DFT results

HSE06 on r2SCAN geometries run on a-In–Ga–Zn–O with cation ratio In:Ga:Zn = 1:1:4, O atom (neighbours Ga at 1.92 Å (which has 4 O), Zn at 1.98 Å (3 O), In at 2.13 Å (5 O); 2.26 Å from the defect) at an O vacancy holding one H (charge 0; as H on metal; the missing O was bonded to 2 Ga and 2 Zn; nearest metals Zn at 1.4 Å, Ga at 1.9 Å, Ga at 2.3 Å, Zn at 2.6 Å and Zn at 3.0 Å) (remark: not checked against measurements; a learned potential made the glass; this form is never the stable one in HSE06) finished: A_iso(¹⁷O) = -11.3 MHz, ¹⁷O hyperfine principal value (smallest in magnitude) = 0.5 MHz, principal ¹⁷O hyperfine coupling constant of intermediate magnitude = 1.3 MHz, ¹⁷O hyperfine tensor eigenvalue of greatest magnitude = -35.8 MHz
ωB97M-V/SMD//B3LYP-D4 run on aqueous Si–N bond cleavage in Si(NH₂)F₂-NHSiH₃ (Si3N4 cluster model) by H2O with the assistance of H₃PO₄, 3 further explicit waters, etchant at 1 mol/L, associative path (remark: this method missed its lab check) finished: electronic energy of the adduct (third intermediate) referenced to the infinitely separated reactants = -138.1 kJ/mol, ΔEel(TS4, H transfer) vs. separated reactants = -135.4 kJ/mol, electronic energy change from the separate reactants to the fourth intermediate (adduct) = -150.5 kJ/mol, relative electronic energy of the Si–O bond-breaking transition state TS5 (separated reactants as zero) = -82.8 kJ/mol, relative electronic energy of adduct IM5 (separated reactants as zero) = -112.6 kJ/mol, electronic energy of the sixth transition state relative to the separated reactants (Si-O forms) = -87.3 kJ/mol
r2SCAN meta-GGA run on amorphous In-Ga-Zn oxide (In:Ga:Zn = 5:1:3), O atom (bonded to 2 In and 2 Zn; 2.77 Å from the defect) at an O vacancy holding one H (charge -1; as H on metal; the missing O was bonded to 3 In and 1 Zn; nearest metals In at 1.7 Å, Zn at 2.1 Å, In at 2.5 Å, In at 2.6 Å and In at 3.4 Å) (remark: not checked against measurements; a learned potential made the glass; it may ionize in a larger cell; metals trap two of the electrons, and in HSE06 such forms are almost never as stable as charge +1; without the cell's charged background, about 0.2 eV higher per unit of positive charge; with the core hole its sign may differ) finished: O 1s binding energy shift in the initial-state approximation, relative to the O mean in the pristine film = 0.24 eV, initial-state ΔBE(O 1s) vs. the same atom without the defect = -0.01 eV
DFT (PBEsol) run on the (-102) twin boundary in monoclinic ZrO2 (remark: not checked against measurements) finished: EGB = 0.855 J m⁻²
ωB97M-V//ωB97X-D3(BJ) run on gas-phase dissociation PCl2(NEt2)⁺ → PCl2⁺ + NEt2 (remark: not checked against measurements; the ion is at best metastable) finished: D(0 K) = 3.18 eV
r2SCAN meta-GGA run on B3 aluminum arsenide, Hᵢ center, charge +1, Cs but nearly C3v symmetry, local vibrational mode: the 4th highest of 6, in a phonon gap (remark: its lab check passed, but had no case like this) finished: harmonic wavenumber ν̃ = 269 cm⁻¹
r2SCAN-D4/SMD//B3LYP-D4 run on the aqueous cleavage of the Si-O bond of Si(OH)3-OSn(OH)3 (a cluster model of a silicate of Sn) by H3PO4, 3 further explicit waters, etchant at 1 mol/L, associative path (remark: this method missed its lab check; the change with temperature is unreliable; the metal has fewer neighbors than in many solids, so may react far more easily than its film; the metal may hold too few waters; forms with a further bridge, which can be much lower, were left out) finished: per-bond log10 TST rate (rate in s⁻¹) for 1 M etchant at T = 80 °C = 4.7, per-bond log10 TST rate (rate in s⁻¹) for 1 M etchant at T = 160 °C = 6.2
r2SCAN meta-GGA run on In vacancy with added H near the amorphous Al₂O₃/amorphous In₃GaZn₂O₈ interface, 2.3 Å into the amorphous In3GaZn2O8 from interface 1 (remark: one site in one model; one charge is only metastable; the glass itself may hold the carrier; the passivant doesn't stay bonded at the defect; the defect moves or rebonds away from this site; includes a wider rearrangement of the stack; its depth differs with its charge; the same calculation in HSE06 missed its lab check) finished: (+3/+2) charge transition level above the a-In₃GaZn₂O₈ VBM = -0.45 eV